PBEsol + harmonic transition-state theory on rescaled r2SCAN geometries and vibrations gives helium diffusing interstitially in Ti2N (P42/mnm) (in the (001) plane, where transport is slowest) (remark: not checked against measurements; in at least one functional the barrier is too small to resolve; rough, as the barrier is comparable to kT) a log10 of the diffusivity in m²/s (100 °C) of -16.5, a log10 of the diffusivity in m²/s (400 °C) of -12.3, a log10 of the diffusivity in m²/s (800 °C) of -10.5, an activation energy of diffusion (Arrhenius slope at 400 °C) of 0.68 eV and a log10 of the diffusion prefactor D0 in m²/s (400 °C) of -7.2.
RPBE + harmonic transition-state theory on rescaled r2SCAN geometries and vibrations gives sulfur diffusing interstitially in Ta (P42/mnm) (fastest direction: [001]) (remark: not checked against measurements) a log10 of the diffusivity in m²/s (100 °C) of -19.2, a log10 of the diffusivity in m²/s (400 °C) of -13.4, a log10 of the diffusivity in m²/s (800 °C) of -10.8, an activation energy of diffusion (Arrhenius slope at 400 °C) of 0.95 eV and a log10 of the diffusion prefactor D0 in m²/s (400 °C) of -6.3.
r2SCAN+rVV10 + harmonic transition-state theory on rescaled r2SCAN geometries and vibrations gives hydrogen diffusing interstitially in Ta4N5 (I4/m) (over-barrier hopping only, along the fastest axis, only slightly anisotropic) (remark: not checked against measurements) a log10 of the diffusivity in m²/s (100 °C) of -32.5, a log10 of the diffusivity in m²/s (400 °C) of -20.6, a log10 of the diffusivity in m²/s (800 °C) of -15.0, an activation energy of diffusion (Arrhenius slope at 400 °C) of 2.00 eV and a log10 of the diffusion prefactor D0 in m²/s (400 °C) of -5.6.
r2SCAN+rVV10 + harmonic transition-state theory on rescaled r2SCAN geometries and vibrations gives He migration by the interstitial mechanism in Pd2Si (P-62m) (in the fastest direction, within the (001) plane) (remark: not checked against measurements) a log10 of the diffusivity in m²/s (100 °C) of -29.3, a log10 of the diffusivity in m²/s (400 °C) of -19.0, a log10 of the diffusivity in m²/s (800 °C) of -14.3, an activation energy of diffusion (Arrhenius slope at 400 °C) of 1.71 eV and a log10 of the diffusion prefactor D0 in m²/s (400 °C) of -6.3.
r2SCAN + harmonic transition-state theory predicts that argon diffusing interstitially in TiSi2 (Cmcm) (via kick-out of Si by Ar, along [010], the slowest diffusion direction) (remark: not checked against measurements; the lowest interstitial has a host atom off its site, which may take a high barrier to reach; the small cell strains the interstitial, raising its energy; the small cell strains the saddle, raising its energy; the barrier within one plane is at rougher settings; one saddle of the network is mostly a move of host atoms, with an assumed prefactor; one hop wasn't confirmed by a DFT saddle, so a barrier may be higher; a lower path may have been missed; most of the impurity would be trapped at vacancies, so a measured diffusivity would be lower; reaching this path from the most stable site may cost more) has a log10 of the diffusivity in m²/s (100 °C) of -34.6, a log10 of the diffusivity in m²/s (400 °C) of -22.2, a log10 of the diffusivity in m²/s (800 °C) of -16.5, an activation energy of diffusion (Arrhenius slope at 400 °C) of 2.04 eV and a log10 of the diffusion prefactor D0 in m²/s (400 °C) of -6.9.
PBEsol + harmonic transition-state theory on rescaled r2SCAN geometries and vibrations gives Cl migration by the interstitial mechanism in Ti2AlC (P63/mmc) (in the slowest direction, along [001]) (remark: not checked against measurements; one saddle of the network is mostly a move of host atoms, with an assumed prefactor; a lower path may have been missed; most of the impurity would be trapped at vacancies, so a measured diffusivity would be lower) a log10 of the diffusivity in m²/s (100 °C) of -69.4, a log10 of the diffusivity in m²/s (400 °C) of -41.0, a log10 of the diffusivity in m²/s (800 °C) of -27.9, an activation energy of diffusion (Arrhenius slope at 400 °C) of 4.70 eV and a log10 of the diffusion prefactor D0 in m²/s (400 °C) of -5.8.
r2SCAN + harmonic transition-state theory gives an additional S atom in a-W2N (mean across supercells, quantum tunneling not included) (remark: not checked against measurements; a site's energy may be too low, if the glass itself settled; the glass itself settled at a saddle, which makes this unsure; a cell of the glass isn't fully settled; the settled glass's own saddles weren't calculated, which makes the barrier unsure; a most stable site has a host atom moved to another place, and a lower one may have been missed; mostly host atoms move at a saddle, so the prefactor is poor; an unconverged hop may be higher; leaves out a cell with no converged saddle; for H in metallic glasses such barriers are mostly above the measured ones; a learned potential made the glass; may be off by several orders of magnitude) a log10 of the diffusivity in m²/s (25 °C) of -71.7, a log10 of the diffusivity in m²/s (100 °C) of -58.6 and a log10 of the diffusivity in m²/s (400 °C) of -35.4.
RPBE + harmonic transition-state theory on rescaled r2SCAN geometries and vibrations gives chlorine diffusing interstitially in Ni2Si (Pnma) ([001] direction, where diffusivity is lowest) (remark: not checked against measurements; the small cell strains the interstitial, raising its energy; the small cell strains the saddle, raising its energy; an unconverged hop may be higher; most of the impurity would be trapped at vacancies, so a measured diffusivity would be lower) a log10 of the diffusivity in m²/s (100 °C) of -16.3, a log10 of the diffusivity in m²/s (400 °C) of -12.0, a log10 of the diffusivity in m²/s (800 °C) of -10.1, an activation energy of diffusion (Arrhenius slope at 400 °C) of 0.70 eV and a log10 of the diffusion prefactor D0 in m²/s (400 °C) of -6.8.
r2SCAN + harmonic transition-state theory predicts that Cl migration by the interstitial mechanism in W2C (P-31m) (in the fastest direction, within the (001) plane) (remark: not checked against measurements; the barrier for three-dimensional diffusion is at rougher settings; most of the impurity would be trapped at vacancies, so a measured diffusivity would be lower; reaching this path from the most stable site may cost more) has a log10 of the diffusivity in m²/s (100 °C) of -23.3, a log10 of the diffusivity in m²/s (400 °C) of -15.8, a log10 of the diffusivity in m²/s (800 °C) of -12.3, an activation energy of diffusion (Arrhenius slope at 400 °C) of 1.25 eV and a log10 of the diffusion prefactor D0 in m²/s (400 °C) of -6.4.
PBEsol + harmonic transition-state theory on rescaled RPBE geometries and vibrations predicts that phosphorus diffusing interstitially in Co (Fm-3m) (spin-polarized, FM order) (remark: not checked against measurements; most of the impurity would be trapped at vacancies, so a measured diffusivity would be lower) has a log10 of the diffusivity in m²/s (100 °C) of -20.6, a log10 of the diffusivity in m²/s (400 °C) of -14.3, a log10 of the diffusivity in m²/s (800 °C) of -11.3, an activation energy of diffusion (Arrhenius slope at 400 °C) of 1.06 eV and a log10 of the diffusion prefactor D0 in m²/s (400 °C) of -6.4.
r2SCAN + harmonic transition-state theory gives phosphorus diffusing interstitially in TaSi2 (P6222) (P kicks out Si and occupies its site en route, parallel to [001], the direction of fastest transport) (remark: not checked against measurements; one saddle of the network is mostly a move of host atoms, with an assumed prefactor; most of the impurity would be trapped at vacancies, so a measured diffusivity would be lower) a log10 of the diffusivity in m²/s (100 °C) of -17.1, a log10 of the diffusivity in m²/s (400 °C) of -12.4, a log10 of the diffusivity in m²/s (800 °C) of -10.2, an activation energy of diffusion (Arrhenius slope at 400 °C) of 0.79 eV and a log10 of the diffusion prefactor D0 in m²/s (400 °C) of -6.4.
PBEsol + harmonic transition-state theory on rescaled r2SCAN geometries and vibrations predicts that nitrogen diffusing interstitially in TiB2 (P6/mmm) (in the (001) plane, where transport is slowest) (remark: not checked against measurements; one hop wasn't confirmed by a DFT saddle, so a barrier may be higher; most of the impurity would be trapped at vacancies, so a measured diffusivity would be lower; reaching this path from the most stable site may cost more) has a log10 of the diffusivity in m²/s (100 °C) of -14.1, a log10 of the diffusivity in m²/s (400 °C) of -10.8, a log10 of the diffusivity in m²/s (800 °C) of -9.6, an activation energy of diffusion (Arrhenius slope at 400 °C) of 0.43 eV and a log10 of the diffusion prefactor D0 in m²/s (400 °C) of -7.5.
RPBE + harmonic transition-state theory on rescaled r2SCAN geometries and vibrations predicts that chlorine diffusing interstitially in WC (P-6m2) (ground state Cl on an C site with that C atom ejected, along the fastest direction, nearly isotropic) (remark: not checked against measurements; the small cell strains the interstitial, raising its energy; the small cell strains the saddle, raising its energy; a lower path may have been missed; most of the impurity would be trapped at vacancies, so a measured diffusivity would be lower) has a log10 of the diffusivity in m²/s (100 °C) of -67.6, a log10 of the diffusivity in m²/s (400 °C) of -40.4, a log10 of the diffusivity in m²/s (800 °C) of -27.9, an activation energy of diffusion (Arrhenius slope at 400 °C) of 4.51 eV and a log10 of the diffusion prefactor D0 in m²/s (400 °C) of -6.7.
r2SCAN + harmonic transition-state theory predicts that an additional Br atom in a-TiSi (mean across supercells, quantum tunneling not included) (remark: not checked against measurements; a site's energy may be too low, if the glass itself settled; a most stable site has a host atom moved to another place, and a lower one may have been missed; a saddle's energy may be too low, if the glass itself settled; an unconverged hop may be higher; the chain of hops may not join up in DFT; mostly host atoms move at a saddle, so the prefactor is poor; for H in metallic glasses such barriers are mostly above the measured ones; a learned potential made the glass; may be off by several orders of magnitude) has a log10 of the diffusivity in m²/s (25 °C) of -58.9, a log10 of the diffusivity in m²/s (100 °C) of -48.5 and a log10 of the diffusivity in m²/s (400 °C) of -30.0.
PBEsol + harmonic transition-state theory on rescaled r2SCAN geometries and vibrations predicts that sulfur diffusing interstitially in TiAlN2 (I41/amd) (direction of highest diffusivity, parallel to the (001) plane, at equilibrium S replaces one N and pushes it off its site) (remark: not checked against measurements; the small cell strains the interstitial, raising its energy; the small cell strains the saddle, raising its energy; one saddle of the network is mostly a move of host atoms, with an assumed prefactor; a lower path may have been missed; most of the impurity would be trapped at vacancies, so a measured diffusivity would be lower) has a log10 of the diffusivity in m²/s (100 °C) of -52.1, a log10 of the diffusivity in m²/s (400 °C) of -31.9, a log10 of the diffusivity in m²/s (800 °C) of -22.5, an activation energy of diffusion (Arrhenius slope at 400 °C) of 3.37 eV and a log10 of the diffusion prefactor D0 in m²/s (400 °C) of -6.7.
PBEsol + harmonic transition-state theory on rescaled r2SCAN geometries and vibrations gives helium diffusing interstitially in NbAl3 (I4/mmm) ([001] direction, where diffusivity is lowest) (remark: not checked against measurements; one hop wasn't confirmed by a DFT saddle, so a barrier may be higher; most of the impurity would be trapped at vacancies, so a measured diffusivity would be lower) a log10 of the diffusivity in m²/s (100 °C) of -21.7, a log10 of the diffusivity in m²/s (400 °C) of -14.4, a log10 of the diffusivity in m²/s (800 °C) of -11.0, an activation energy of diffusion (Arrhenius slope at 400 °C) of 1.20 eV and a log10 of the diffusion prefactor D0 in m²/s (400 °C) of -5.4.
RPBE + harmonic transition-state theory on rescaled r2SCAN geometries and vibrations gives chlorine diffusing interstitially in MoN (Pnma) (Cl sitting on an N site, N displaced, lowest-diffusivity direction, parallel to [001]) (remark: not checked against measurements; the small cell strains the interstitial, raising its energy; the small cell strains the saddle, raising its energy; an unconverged hop may be higher; a lower path may have been missed; most of the impurity would be trapped at vacancies, so a measured diffusivity would be lower) a log10 of the diffusivity in m²/s (100 °C) of -70.1, a log10 of the diffusivity in m²/s (400 °C) of -41.6, a log10 of the diffusivity in m²/s (800 °C) of -28.5, an activation energy of diffusion (Arrhenius slope at 400 °C) of 4.72 eV and a log10 of the diffusion prefactor D0 in m²/s (400 °C) of -6.3.
r2SCAN+rVV10 + harmonic transition-state theory on rescaled r2SCAN geometries and vibrations predicts that He migration by the interstitial mechanism in Pd (Fm-3m) (remark: not checked against measurements; run without spin, though r2SCAN would give the crystal moments; rough, as the barrier is comparable to kT; most of the impurity would be trapped at vacancies, so a measured diffusivity would be lower) has a log10 of the diffusivity in m²/s (100 °C) of -8.2, a log10 of the diffusivity in m²/s (400 °C) of -8.0, a log10 of the diffusivity in m²/s (800 °C) of -8.0, an activation energy of diffusion (Arrhenius slope at 400 °C) of 0.01 eV and a log10 of the diffusion prefactor D0 in m²/s (400 °C) of -7.9.